Simulation summary

Within r2SCAN molecular dynamics, the recoil ejection of HfBr3 from the surface of initially clean a-HfO$_{2}$ carrying 7.5 HBr per square nanometre (kick along the outward normal to the group HfBr3 as a whole, which has 2 Hf-Br and 1 Hf-O bonds to the surface and whose Hf lies 1.29 Å below the highest atom, 1.19 nm² cell at 0 K) (remark: not checked against measurements; may be off, as the trajectory didn't conserve energy well; a learned potential made the glass) is found to have a kinetic energy left in the outward centre-of-mass motion of HfBr$_{3}$(OH) once free of the surface, estimated for a recoil of 3.584 eV of 0.46 eV.